{"formula": "KLi4Br5", "sg": "P21", "xc": "r2SCAN+rVV10", "formation energy per atom [eV per atom]": -1.74}
{"formula": "K2Ge2O5 (potassium digermanate)", "sg": "#146", "xc": "r2SCAN", "formation energy per atom [eV per atom]": -1.83}
{"formula": "MnBrF2", "sg": "#123", "xc": "r2SCAN+U", "density ρ [g/cm^3]": 3.70, "ΔE vs. competing phases [meV atom⁻¹]": 150, "electronic density of states at the Fermi level N(EF) [per eV per atom]": 0.55}
{"formula": "CuVF8", "sg": "#2", "xc": "r2SCAN+U", "volume per atom [Å³ per atom]": 12.6}